formula; space group; system; method; remark; result
Ta-Mo compound Ta5Mo2; -; thin film exposing the (0001) face, parent-cubic {111} orientation, with a thickness of about 13 Å; GGA-PBEsol; -; WF 3.8 eV
manganese cobalt germanide (MnCoGe); P-62m; (10-10)-oriented surface, 5.3-Å-thick slab; HSE; doubtful: it includes the strain energy of another functional's geometry; γ_surf 1.6 J/m^2
lithium magnesium manganese fluoride (Li2MgMnF6); R3; neutral Mg on the Mn site, 40-atom simulation cell; r2SCAN+rVV10; -; "total magnetic moment per cell 15 Bohr magnetons; largest on-site spin moment 4.385 Bohr magnetons"
Ti5Ge2Si; Fmmm; -; r2SCAN+SOC; -; density of states N(E) averaged over approximately EF ± 0.4 eV 1.011 states/eV per atom
Mg-Ta-Ir compound MgTaIr2; P4/mmm; -; GGA-PBEsol; -; "density of states N(E) averaged over approximately EF ± 0.2 eV 0.567 states/eV per atom; mean magnitude of the group velocity on the Fermi surface 5.811 10⁵ m/s"
HfSn3S6Se2; P3m1; neutral Sn self-interstitial, 36 atoms per supercell, pure elements as reference; vdW-DF2; doubtful: it includes the strain energy of another functional's geometry; E_form 0.9 eV
tantalum cobalt nickel silicide (TaCo2NiSi5); P3m1; (11-20)-oriented surface, 7.6-Å-thick slab; r²SCAN; -; density of states N(E) averaged over approximately EF ± 0.2 eV 0.452 states/eV per atom
Zr2Ti2MoC4; Cm; -; AM05; doubtful: it includes the strain energy of another functional's geometry; heat of formation -0.7 eV atom⁻¹